Computed values

## AgBe2AlO4 (P-3m1), neutral O vacancy
HSE06 results
net moment change per monovacancy (ΔM_vac): 0.00 μ_B

## FeNiGa (P-3m1), neutral Fe vacancy
r2SCAN results
net moment change per monovacancy (ΔM_vac): -1.76 μ_B

## Ga2Zr7N7 (P4/nmm), neutral Ga vacancy
r2SCAN results
net moment change per monovacancy (ΔM_vac): 0.00 μ_B

## Zr4Pd3CuPb4 (P-43m), neutral Zr vacancy
r2SCAN results
net moment change per monovacancy (ΔM_vac): 0.00 μ_B

## KHf2N3 (P63/mmc), neutral N vacancy
r2SCAN results
net moment change per monovacancy (ΔM_vac): 0.95 μ_B

## CuCdGaS3 (Cm), neutral S vacancy
r2SCAN results
net moment change per monovacancy (ΔM_vac): 0.00 μ_B

## WFeIr2 (Cmcm), neutral Fe vacancy
r2SCAN results
net moment change per monovacancy (ΔM_vac): 2.01 μ_B

## Li5GaGe2O8 (P21), neutral Ga vacancy
r2SCAN results
net moment change per monovacancy (ΔM_vac): 1 μ_B

## Rb3Sc3Po2Se4 (C2/m), neutral Se vacancy
r2SCAN results
net moment change per monovacancy (ΔM_vac): 1.15 μ_B

## Sc4Pt12B (Im-3m), neutral Sc vacancy
r2SCAN results
net moment change per monovacancy (ΔM_vac): 0.00 μ_B

## calcite-type indium borate (R-3c), neutral O vacancy
r2SCAN results
net moment change per monovacancy (ΔM_vac): 0.00 μ_B

## Bi6RuO12 (P-1), neutral O vacancy
r2SCAN results
net moment change per monovacancy (ΔM_vac): 0.07 μ_B

## Li11Mg2Ga5Al6O24 (C2/m), neutral Ga vacancy
r2SCAN results
net moment change per monovacancy (ΔM_vac): 3 μ_B

## 211 MAX phase Ti2AlC, neutral Al vacancy
r2SCAN results
net moment change per monovacancy (ΔM_vac): 0.00 μ_B

## TaV3O10 (P4), neutral O vacancy
r2SCAN results
remark: unsure
net moment change per monovacancy (ΔM_vac): 0.00 μ_B

## bismuth scandate (BiScO3) (R3c), neutral O vacancy
r2SCAN results
net moment change per monovacancy (ΔM_vac): 0.00 μ_B

## Li25Zr12CN23 (P1), neutral N vacancy
r2SCAN results
net moment change per monovacancy (ΔM_vac): 0.00 μ_B

## Li8Sr2Al2Sb2Se5 (R-3m), neutral Se vacancy
r2SCAN results
net moment change per monovacancy (ΔM_vac): 0.00 μ_B

## Zn3TeO6 (R-3), neutral O vacancy
r2SCAN results
net moment change per monovacancy (ΔM_vac): 0.00 μ_B

## Mg3Sc10N12 (R3), neutral N vacancy
r2SCAN results
net moment change per monovacancy (ΔM_vac): 3 μ_B

## Ba3Pt4Au11 (P-62m), neutral Pt vacancy
r2SCAN results
net moment change per monovacancy (ΔM_vac): 0.00 μ_B

## SnGe2Si (Pc), neutral Sn vacancy
r2SCAN results
net moment change per monovacancy (ΔM_vac): 0.00 μ_B

## Y2Al2C3 (R-3m), neutral Al vacancy
r2SCAN results
net moment change per monovacancy (ΔM_vac): 0.00 μ_B

## MgScZrN3 (P3112), neutral N vacancy
r2SCAN results
net moment change per monovacancy (ΔM_vac): 0.00 μ_B